Calculations on CuAgBiO3 (Pc, No. 7) with r2SCAN meta-GGA (remark: doubtful: the cell and its end members may not have kept one structure) yield an E_mix (ref. Ag2BiO3 and Cu2BiO3, both Pc) of 24.03 meV per atom.
With AM05, we obtain for CuAg3Bi2O6 (Pc, No. 7) (remark: doubtful: it includes the strain energy of another functional's geometry) an E_mix (ref. Ag2BiO3 and Cu2BiO3, both Pc) of 19.49 meV per atom.
Calculations on Cu3AgBi2O6 (P21/c, No. 14) with DFT (PBEsol) (remark: doubtful: the cell and its end members may not have kept one structure) yield an E_mix (ref. Ag2BiO3 and Cu2BiO3, both Pc) of -11.56 meV per atom.